First-principles data

NiCuSb2 [P-3m1] by DFT (PBEsol) (remark: without LO-TO splitting) => highest zone-center phonon frequency 240 cm-1
rhombohedral Bi1 Sb7 [R3m] by MACE-MPA-0 (machine-learned potential) => formation energy 0.0 eV/atom
rhombohedral S2 Sn1 Zn1 [R-3m] by DFT (r2SCAN) => formation energy -0.5 eV/atom
tetragonal Al1 C1 Si1 Y2 [P4/mmm] by PET-OMat-S (machine-learned potential) => elastic constant C44 54.24 GPa, Poisson's ratio (Hill average) 0.260, longitudinal speed of sound in a polycrystal 6.183 km/s, transverse speed of sound in a polycrystal 3.520 km/s, elastic Debye temperature 437.2 K
MgPb2Fe2S5 [R3m] by optB86b-vdW => net magnetic moment 0.8 μB/atom
tetragonal Os1 Rh2 Ta1 [P4/mmm] by DFT (PBEsol) => volume 14 Å³/atom
Ga2AlTe3 [C2/m], -2.4% uniaxial strain along [010] by rVV10 => energy relative to the unstrained cell 3.292 meV/atom, uniaxial stress, positive in tension -1.419 GPa
BaMgAu2In2 [P-3m1] by PET-MAD-S 1.6 (machine-learned potential) => formation energy -0.6 eV/atom
trigonal ordered Ga0.5Al0.5P0.75As0.25 [P3m1] by DFT (PBEsol) (remark: without LO-TO splitting) => highest zone-center phonon frequency 441 cm-1
trigonal ordered In0.25Ga0.75P0.5As0.5 [P3m1], at 1 GPa by DFT (LDA) => volume 22 Å³/atom
Cs2PbSe2O8 [R-3m] by DFT (r2SCAN) => computed band gap 4.2 eV
orthorhombic Co1 Ir1 Mo2 Ru2 Si6 [Fmm2], [010], [001] shear strain component = +1.2% by DFT (r2SCAN) => lowest optical phonon at the zone centre (negative if imaginary) 120.5 cm⁻¹